{"compound": "γ-TiCu", "space_group": "P4/nmm", "method": "DFT-PBEsol", "density of electronic states g(E) within roughly 0.4 eV on either side of the Fermi level [states/eV per atom]": 0.619}